{"compound": "Al5Ru6Ge", "space_group": "Cmmm, #65", "method": "SCAN", "remark": "doubtful: it includes the strain energy of another functional's geometry", "formation enthalpy [eV per atom]": -0.76}
{"compound": "BiAgCuO3", "space_group": "Pc, #7", "method": "r²SCAN", "formation enthalpy [eV per atom]": -0.71}
{"compound": "NiAs-type SnPt", "method": "r²SCAN", "formation enthalpy [eV per atom]": -0.61, "measured": "formation enthalpy -117 kJ/mol (NiAs type, 298 K)"}
{"compound": "NiCa2O3Br", "space_group": "P4/nmm, #129", "method": "r²SCAN", "remark": "doubtful: it includes the strain energy of another functional's geometry", "formation enthalpy [eV per atom]": -2.29}
{"compound": "WRu2Co", "space_group": "Pmm2", "method": "GGA-PBEsol", "formation enthalpy [eV per atom]": -0.04}
{"compound": "Sr3BaO3", "space_group": "Imm2, #44", "method": "PBEsol+D3", "remark": "doubtful: it includes the strain energy of another functional's geometry", "formation enthalpy [eV per atom]": -2.39}
{"compound": "Ga2YbP2", "space_group": "P-3m1, #164", "method": "mBEEF", "formation enthalpy [eV per atom]": -0.54}
{"compound": "Nb2ZnSe6", "space_group": "C2/m, #12", "method": "rVV10", "formation enthalpy [eV per atom]": -0.58}
{"compound": "PbLa2Nb2O9", "space_group": "I4/mmm", "method": "r²SCAN", "formation enthalpy [eV per atom]": -3.07}
{"compound": "HgZn7Se7Te", "space_group": "P3m1, #156", "method": "GGA-PBEsol", "formation enthalpy [eV per atom]": -0.55}
{"compound": "SnCd2SiAs4", "space_group": "I-42m, #121", "method": "MS0", "remark": "doubtful: it includes the strain energy of another functional's geometry", "formation enthalpy [eV per atom]": -0.08}
{"compound": "Hf3SSe3Te2", "space_group": "Cm, #8", "method": "mBEEF", "remark": "doubtful: it includes the strain energy of another functional's geometry", "formation enthalpy [eV per atom]": -1.25}
{"compound": "CdTl2GeO4", "space_group": "I-4, #82", "method": "GGA-PBEsol", "formation enthalpy [eV per atom]": -1.18}
{"compound": "PdCoSi2", "space_group": "P4mm, #99", "method": "DFT-LDA", "formation enthalpy [eV per atom]": -0.53}
{"compound": "HfCu5Au4", "space_group": "C2/m", "method": "r²SCAN", "formation enthalpy [eV per atom]": -0.15}
{"compound": "Ta2LiNaS4", "space_group": "P-3m1, #164", "method": "RPA@r²SCAN", "formation enthalpy [eV per atom]": -1.49}